First-principles data

ScFe2Si2 (space group Pbcm), element: Fe
functional: r²SCAN
Fe EFG Vzz: -4.72 10²¹ V/m²
ηQ(Fe): 0.24